Calculated properties

Crystal & Symmetry & Case & Functional & Remark & Result \\
\hline
alpha-nickel molybdate & C2/m, #12 & ruthenium-for-nickel substitution (site 1 of 2), 1 in 4 & HLE17 & - & net spin moment of the cell 6.013 μB; largest spin moment on one atom 1.588 μB \\
WVS4 & P-3m1, #164 & arsenic-for-sulfur substitution (site 1 of 4), 1 in 24 & HSE06+D3(BJ) & - & net spin moment of the cell 5.147 μB; largest spin moment on one atom 1.148 μB \\
La2CoPtO6 & P21/c & In substituting for Co, 1 in 4 & HISS & - & net spin moment of the cell 8 μB; largest spin moment on one atom 2.697 μB \\
Ba3Ga3Si2NbO14 & P321, #150 & potassium-for-barium substitution, 1 in 6 & r2SCAN & - & net spin moment of the cell 1 μB; largest spin moment on one atom 0.432 μB \\
α-silicon nitride & - & rhenium-for-silicon substitution (site 1 of 2), 1 in 12 & PBEsol & - & net spin moment of the cell 1 μB; largest spin moment on one atom 0.441 μB \\
Ba2LaTaO6 & R-3, #148 & tellurium-for-tantalum substitution, 1 in 4 & MS-PBEl & doubtful & net spin moment of the cell 0.481 μB; largest spin moment on one atom 0.095 μB \\
strontium orthostannate (Sr2SnO4) & Cmce, #64 & bismuth-for-tin substitution, 1 in 4 & WC & - & net spin moment of the cell 0.980 μB; largest spin moment on one atom 0.189 μB \\
MnBiAsO5 & P-1 & Cr substituting for Mn, 1 in 4 & r2SCAN & - & net spin moment of the cell 1 μB; largest spin moment on one atom 4.332 μB \\
tritin tetroxide (Sn3O4) & P21/c, #14 & tungsten-for-tin substitution (6-fold site), 1 in 12 & r2SCAN+rVV10 & doubtful: the moment doesn't fit the electron count, so bands are partly filled on this k-mesh & net spin moment of the cell 1.778 μB; largest spin moment on one atom 0.859 μB \\
Y4Al4O11 & Pm, #6 & neutral aluminum vacancy (5-fold site), 38-atom cell & r2SCAN & - & net spin moment of the cell 1 μB; largest spin moment on one atom 0.037 μB \\
Ni3AuC & Pm-3m, #221 & boron-for-carbon substitution, 1 in 7 & HSE12 & - & net spin moment of the cell 18.17 μB; largest spin moment on one atom 0.893 μB \\
CuAu-ordered copper indium sulfide & P-4m2, #115 & manganese-for-copper substitution, 1 in 8 & PBEsol & doubtful: the moment doesn't fit the electron count, so bands are partly filled on this k-mesh & net spin moment of the cell 4.261 μB; largest spin moment on one atom 3.765 μB \\
Pt4S3Se5 & - & Bi substituting for Pt (site 4 of 4) in a sheet, 8.33% Bi & vdW-DF2 & - & net spin moment of the cell 1 μB; largest spin moment on one atom 0.110 μB \\
LiH3O2 & C2/m, #12 & phosphorus-for-oxygen substitution (3-fold site), 1 in 16 & MS2 & - & net spin moment of the cell 1 μB; largest spin moment on one atom 0.363 μB \\
silver tetrabromomercurate (Ag2HgBr4) & I-42m, #121 & neutral bromine-on-mercury antisite, 35-atom cell & LDA & - & net spin moment of the cell 0.994 μB; largest spin moment on one atom 0.110 μB \\
ordered Sc0.25Ga0.5Al0.25N & Pm, #6 & lead-for-scandium substitution, 1 in 4 & LDA & - & net spin moment of the cell 0.926 μB; largest spin moment on one atom 0.122 μB \\
Sr3AlO4F & I4/mcm, #140 & cadmium-for-aluminum substitution, 1 in 4 & mTASK & - & net spin moment of the cell 1.001 μB; largest spin moment on one atom 0.227 μB \\
scheelite-type LuVO4 & I41/a & Dy substituting for Lu, 25% Dy & r2SCAN & - & net spin moment of the cell 5 μB; largest spin moment on one atom 4.859 μB \\
zirconium disulfide (ZrS2) & - & vanadium-for-zirconium substitution in a sheet, 25% V & LDA+U & - & net spin moment of the cell 1 μB; largest spin moment on one atom 1.249 μB \\
Li2LaYTe4 & P2/m & neutral Li-on-Y antisite, 32-atom cell & PBEsol & doubtful & net spin moment of the cell 0.399 μB; largest spin moment on one atom 0.056 μB \\
YTiNO2 & I212121, #24 & neutral titanium vacancy, 40-atom cell & PBEsol+SOC & - & net spin moment of the cell 2 μB; largest spin moment on one atom 0.421 μB; largest orbital moment on one atom, in size 0.002 μB \\
HfSn3SSe7 & P3m1, #156 & neutral selenium vacancy (site 2 of 7), 36-atom cell & r2SCAN+D3(BJ) & doubtful: the moment doesn't fit the electron count, so bands are partly filled on this k-mesh & net spin moment of the cell 1.577 μB; largest spin moment on one atom 0.321 μB \\
CsLaIn2Br6 & R3, #146 & neutral indium vacancy (site 1 of 2), 30-atom cell & r2SCAN & doubtful & net spin moment of the cell 1 μB \\
orthorhombic MgGeN2 & Pna21 & V substituting for Ge, 1 in 8 & r2SCAN & - & net spin moment of the cell 1 μB; largest spin moment on one atom 0.805 μB \\